First-principles data

formula & system & theory & remark & ΔE_ads for the molecularly adsorbed state (negative = stable) [eV] \\
\hline
a-SiO2 (4.1 OH/nm²) & MoO2Cl2 adsorbed on a full inhibitor layer of pinacolborane (bound by HBpin + H* → BC6H12O2* + H2; 2.8 per nm²), cell footprint 1.45 nm² & optB88-vdW//r2SCAN+rVV10 & not checked against measurements; one patch of a glass that a learned potential made; the reference layer relaxed to a lower form; the slab has a lower form & -0.60 \\